DFT results

Q: What does r2SCAN give for hexagonal Sr4Mn3Ge3O15 (P6_3/m, hexagonal)?
A: The net magnetic moment μ is 0.44 μB/atom.